According to PBE, tetragonal tungsten(VI) oxide (P4/ncc, #130) (ε_biax = +3% in the (100) plane, all other strains zero) has a mean distance to the nearest neighbour of 1.847 Å, a shortest distance from O to its first shell of neighbours of 1.759 Å and a longest distance from O to its first shell of neighbours of 1.935 Å.
At the SevenNet-0 (machine-learned potential) level, trigonal CrVBi2 (P-3m1, #164) (biaxially strained by +1.6% in the (0001) plane) (remark: doubtful: it relaxed to a cell whose proportions differ from the given one's by over 8%) shows a volume of 23 Å³/atom.
According to PBE, hexagonal NaSb (P6_3/mmc, #194) (atoms initially in the NiAs-type arrangement) has a density of 4.105 g/cm³, a mean distance to the nearest neighbour of 2.986 Å, a lattice constant a of 4.906 Å, a lattice constant c of 5.620 Å and a shortest distance from Na to another atom of 2.810 Å. When NaSb (monoclinic, P21/c) is measured, the density is 4.03 g/cm³ (calculated density).
According to GFN1-xTB (tight binding), cubic indium(III) arsenide (F-43m, #216) (biaxially strained by +1.2% in the (111) plane) has a lowest optical phonon at the zone centre (negative if imaginary) of 222.5 cm⁻¹.
According to LAK, orthorhombic Ti2NbN3 (Immm, #71) has a density of states within about 0.2 eV of the Fermi level of 0.401 states/eV per atom.
At the revPBE level, rhombohedral Au6GaAlF12 (R-3m, #166) shows a calculated smallest direct gap of 0.173 eV.
According to PBEsol, Cu3In5Sn3Sb (Amm2) has a volume of 23 Å³/atom.
At the PBEsol level, orthorhombic Cu2MnSn (Ama2, #40) (+1% [100] uniaxial strain) (remark: not the ground state) shows a density of states within about 0.2 eV of the Fermi level of 0.703 states/eV per atom, a spin polarisation near the Fermi level of -31.09 %, a largest spin moment on one atom of 2.681 μB, an energy relative to the unstrained cell of 0.754 meV/atom and a uniaxial stress, positive in tension of 1.532 GPa. Experimentally, unstrained Cu2MnSn (Heusler, Fm-3m) has an ordered moment of 4.1 μB (for Mn).
According to PBE0@PBE, cubic AlGe2TaO6 (Fm-3m, #225) (pressurized to 8 GPa) has a calculated band gap of 3.8 eV.
At the PBEsol level, rhombohedral ordered Al0.5In0.5N (R-3m, #166) shows a density of 6.763 g/cm³, a mean distance to the nearest neighbour of 2.139 Å, a lattice constant a of 3.075 Å, a lattice constant c of 15.27 Å and a mean distance from the Al site to its 6 nearest neighbours of 2.090 Å.
At the PBEsol level, a 2D form of ordered SnS0.5Se0.5 shows a lattice constant a of 4.160 Å, a mean distance to the nearest neighbour of 2.618 Å and a height between the outermost atoms of 2.732 Å.
At the r2SCAN level, wurtzite ZnS (P63mc) shows a calculated smallest direct gap of 2.784 eV. Measurements on it find a band gap of 3.91 eV (2H, 2 K, gap at Gamma).
At the PBEsol level, cubic barium chloride (Fm-3m, #225) (under uniaxial strain of +1.5% in the [001] direction, other dimensions fixed) shows a mean distance to the nearest neighbour of 3.151 Å, a shortest distance from Cl to its first shell of neighbours of 3.151 Å and a longest distance from Cl to its first shell of neighbours of 3.151 Å.
According to PBEsol, cubic rhodium metal (Fm-3m, #225) has a lattice constant a of 3.783 Å, a density of 12.62 g/cm³, a mean distance to the nearest neighbour of 2.675 Å, a shortest distance from Rh to its first shell of neighbours of 2.675 Å and a longest distance from Rh to its first shell of neighbours of 2.675 Å. In the lab, it shows a = 3.8 Å (fcc) and a density of 12.4 g/cm³ (fcc, 293 K).
At the PBE level, MgCdZnS3 (P3m1) shows an electron effective mass of 0.18 m_e.
According to GFN1-xTB (tight binding), trigonal NbWS3Se (P3m1, #156) (biaxially strained by -1.6% in the (0001) plane) has a density of states within about 0.2 eV of the Fermi level of 0.749 states/eV per atom, an energy relative to the unstrained cell of 4.846 meV/atom and a mean in-plane stress, positive in tension of -3.087 GPa.
At the r2SCAN level, orthorhombic WRe2 (Fmmm, #69) shows a lowest optical phonon at the zone centre (negative if imaginary) of 34.94 cm⁻¹.
According to PBE, Ni3In2Sb2 (C2/m) (+1.5% shear strain between [100] and [010]) has a density of states within about 0.2 eV of the Fermi level of 0.492 states/eV per atom, an energy relative to the unstrained cell of 0.377 meV/atom and a shear stress of 0.444 GPa.
At the SevenNet-l3i5 (machine-learned potential) level, FePtNi2 (Pmm2) shows a volume of 12 Å³/atom.
At the SevenNet-0 (machine-learned potential) level, rhombohedral Co2AgCu (R3m, #160) (biaxially strained by +2% in the (0001) plane) shows an energy relative to the unstrained cell of 9.601 meV/atom and a mean in-plane stress, positive in tension of 5.467 GPa.
According to PET-OMAD-S (machine-learned potential), wurtzite HgS (P63mc) (remark: doubtful: it includes the strain energy of another functional's geometry) has an energy relative to the Cmcm structure of -206.5 meV/atom.
According to GW (G0W0 from PBE), trigonal ordered AlSe0.75S0.25 (P3m1, #156) has a calculated band gap of 2.0 eV.
At the PBE level, rhombohedral GeSiCSn (R3m, #160) (biaxially strained by +1.2% in the (10-10) plane) shows a strain normal to the (10-10) plane of -0.873 %.
According to PBE, trigonal Ge2Si (P3m1, #156) has a lattice constant a of 3.980 Å, a lattice constant c of 19.71 Å, a density of 4.258 g/cm³ and a mean distance to the nearest neighbour of 2.432 Å.